Calculated properties

AlAs₃NSb₃ (space group Cm), -3% (001) biaxial strain
functional: LDA
E_strain: 10.66 meV atom⁻¹
mean in-plane normal stress in the tension-positive convention: -2.496 GPa

SnC (space group P42/mnm), +0.5% uniaxial strain along [001]
functional: r2SCAN
E_strain: 0.331 meV atom⁻¹
uniaxial stress σ (positive in tension): 1.255 GPa

AgCoIrNi (space group Pmm2), +0.5% [010] uniaxial strain
functional: SevenNet-l3i5 (machine-learned potential)
E_strain: 0.241 meV atom⁻¹
uniaxial stress σ (positive in tension): 1.129 GPa

TiAl3-type Pd₃V, +2% (001) biaxial strain
functional: MACE-MPA-0 (machine-learned potential)
E_strain: 7.197 meV atom⁻¹
mean in-plane normal stress in the tension-positive convention: 3.647 GPa

TeZn (space group F4̄3m), +3% shear deformation between [001] and [110]
functional: WC
E_strain: 2.340 meV atom⁻¹
σ_shear: 0.834 GPa

Pb5S3Se2 (space group R-3m), -4.5% uniaxial strain along [0001]
functional: BEEF-vdW
E_strain: 8.774 meV atom⁻¹
uniaxial stress σ (positive in tension): -2.033 GPa

H₄La₄S₂SeTe (space group C2/m), +2.4% (001) biaxial strain
functional: r²SCAN+D3(BJ)-ATM
E_strain: 11.14 meV atom⁻¹
mean in-plane normal stress in the tension-positive convention: 3.634 GPa

As₅BGa₄ (space group R3m), -1% [112̄0] uniaxial strain
functional: GFN1-xTB (tight binding)
E_strain: 0.552 meV atom⁻¹
uniaxial stress σ (positive in tension): -0.829 GPa

Cu₂HfRb₂S₄ (space group C222), +3% [001] uniaxial strain
functional: r²SCAN+SOC
E_strain: 4.461 meV atom⁻¹
uniaxial stress σ (positive in tension): 1.941 GPa

Cu2HgZrSe2Te2 (space group Fmm2), -1% biaxial strain in the (100) plane
functional: PBEsol
E_strain: 1.318 meV atom⁻¹
mean in-plane normal stress in the tension-positive convention: -0.798 GPa

AgGaZr₄ (space group I422), -1.6% [100] uniaxial strain
functional: MACE-MPA-0 (machine-learned potential)
E_strain: 0.430 meV atom⁻¹
uniaxial stress σ (positive in tension): -0.402 GPa

Ga₃InSTe₃ (space group P3m1), -1% (0001) biaxial strain
functional: r²SCAN+D3(BJ)
E_strain: 1.823 meV atom⁻¹
mean in-plane normal stress in the tension-positive convention: -1.010 GPa